DFT results

We ran r²SCAN on YTaRu4Sn2 in R-3m and found that its magnetic moment per atom is 0.0 μ_B/atom.
We ran r²SCAN on GdAl2 in Fd-3m and found that its magnetic moment per atom is 2.5 μ_B/atom. Experimentally, GdAl2 (Fd-3m) has a saturation moment per atom of 2.37 μB.
When KAg2PS4 in I-42m is calculated with revTPSS, the magnetic moment per atom is 0.0 μ_B/atom.
We ran r²SCAN on ZrPdSb in Pnma and found that its magnetic moment per atom is 0.0 μ_B/atom.
When NiPtO2 in Pmna is calculated with r²SCAN+U, the magnetic moment per atom is 0.0 μ_B/atom.
We ran r²SCAN+U on CuPdO2 in P42/mmc and found that its magnetic moment per atom is 0.0 μ_B/atom.
We ran r²SCAN+rVV10 on CdTe4 in P42/m and found that its magnetic moment per atom is 0.0 μ_B/atom.
We ran r²SCAN+U on NiHfO3 in R-3 and found that its magnetic moment per atom is 0.0 μ_B/atom.
When B5CN4 in Pmma is calculated with r²SCAN, the magnetic moment per atom is 0.0 μ_B/atom.
When NaLiB2C2 in P-6m2 is calculated with r²SCAN, the magnetic moment per atom is 0.0 μ_B/atom.
When NaLiC12 in Pmmm is calculated with r²SCAN, the magnetic moment per atom is 0.0 μ_B/atom.
When AlTi3Mo2N3 in P4/mmm is calculated with r²SCAN, the magnetic moment per atom is 0.0 μ_B/atom.
When ZnHfN2 in Pmc21 is calculated with PBEsol, the magnetic moment per atom is 0.0 μ_B/atom.
We ran r²SCAN on Sc3BiSb2 in P63/mmc and found that its magnetic moment per atom is 0.0 μ_B/atom.
When NiPd3O6 in R3 is calculated with r²SCAN+U, the magnetic moment per atom is 0.0 μ_B/atom.
When Al2GeS in I-42d is calculated with HSE06, the magnetic moment per atom is 0.0 μ_B/atom.